DFT results

DFT (PBE) predicts that AgLi₆BiO₆ (R3̄m) has a crystallographic density Dx of 4.986 g/cm³, an average nearest-neighbor distance of 2.026 Å, a length of lattice vector a of 8.454 Å, a lattice parameter c of 7.336 Å and a mean bond length between the Ag site and its 24 nearest neighbours of 3.052 Å.

DFT (PBEsol) gives ordered PtSi₀.₂₅Ge₀.₇₅ (Pm) (constrained to the Ni₄SiGe₃ lattice) an average nearest-neighbor distance of 2.362 Å and a mean bond length between the Pt site and its 10 nearest neighbours of 2.530 Å.

SCAN predicts that Sr₂ZrRuO₆ (I4/m) has a total magnetic moment per atom of 0.20 μB per atom.

PET-OMat-S+D3(BJ) (machine-learned potential) gives Sn2S3Se (P21/m) (-2.25% biaxial strain in the (001) plane) a volume per atom of 23.0 Å³/atom.